## H-form Si-AlAsO4 (ATO)
r2SCAN-D4 geometry with tabulated atomic radii results
largest sphere that passes: 4.3 Å